PBEsol gives InAlO3 (C2/m) a minimum distance between any two atoms of 1.764 Å.